First-principles data

wurtzite GaN (P63mc), B on Ga's site next to Sc on Ga's site, charge +1, spin 1/2, about Cs symmetry, nucleus: Ga with 4 N at 1.92 to 1.96 Å, 1.96 Å from the atom with the most spin | DD-PBE0 on HSE06 geometries | quadrupole coupling eQVzz/h of ⁶⁹Ga 14.4 MHz | net spin on the atom (in its Voronoi cell) -0.003 electrons
monoclinic Ga2O3, nearest-neighbor F_O–Be_Ga pair, charge +1, spin 1/2, on the Ga site with 4 O at a mean 1.84 Å and the O site with 3 Ga at a mean 1.91 Å, about C1 symmetry, nucleus: Ga with 4 O at 1.82 to 1.87 Å, 3.38 Å from the atom with the most spin | PBEsol on HSE06 geometries | quadrupole coupling eQVzz/h of ⁶⁹Ga 20.6 MHz | net spin on the atom (in its Voronoi cell) -0.001 electrons